First-principles data

## Mo3S2Se2Te2 [P3m1, No. 156]
rVV10 results
remark: without LO-TO splitting
highest zone-center phonon frequency: 347 cm⁻¹

## Zr2PtNiGe2 [P-4m2, No. 115]
r2SCAN results
remark: without LO-TO splitting
highest zone-center phonon frequency: 248 cm⁻¹